Computed values

At the r2SCAN level, polar orthorhombic (Pca21) Hf0.5Zr0.5O2 with Sc on 6.25% of the cation sites and compensating vacancies on 1.56% of the O sites ((111) film at +1% biaxial strain, one quasi-random Hf15Zr15Sc2O63 cell, uniform polarization reversal through the tetragonal structure) (remark: the same calculation in r2SCAN+rVV10 missed its lab check; real films switch at far lower fields) shows an intrinsic switching field from the maximum slope of the energy path, forward of 11.2 MV/cm and a backward intrinsic coercive field (maximum-slope estimate from the switching path) of 10.4 MV/cm.

According to PBEsol, Ce-substituted Pca2₁ HfO2, 6.25% of cation sites ((111) film with ε_xx = ε_yy = +1% in the film plane, one Hf30Ce2O64 SQS supercell, homogeneous reversal, former spacer layers carrying the polarization afterwards and former polar layers acting as spacers) (remark: the same calculation in r2SCAN+rVV10 missed its lab check; another path to the same state is lower; real films switch at far lower fields) has an intrinsic switching field from the maximum slope of the energy path, forward of 14.6 MV/cm and a backward intrinsic coercive field (maximum-slope estimate from the switching path) of 14.6 MV/cm.

At the LDA level, Hf-doped wurtzite AlN with Hf on 6.25% of cation sites and charge-compensating vacancies on 2.08% of cation sites (stress-free, single Al44Hf3N48 special quasirandom structure, collective polarization reversal through the hexagonal-BN-like intermediate) (remark: the same calculation in r2SCAN+rVV10 missed its lab check; real films switch at far lower fields) shows an intrinsic switching field from the maximum slope of the energy path, forward of 20.2 MV/cm and a backward intrinsic coercive field (maximum-slope estimate from the switching path) of 20.1 MV/cm.

According to LDA, wurtzite GaN with Zr on 12.5% of the cation sites and compensating vacancies on 4.17% of the cation sites (stress-free, one quasi-random Ga40Zr6N48 cell, uniform polarization reversal through the layered hexagonal structure) (remark: the same calculation in r2SCAN+rVV10 missed its lab check; real films switch at far lower fields) has an intrinsic switching field from the maximum slope of the energy path, forward of 27.5 MV/cm and a backward intrinsic coercive field (maximum-slope estimate from the switching path) of 27.1 MV/cm.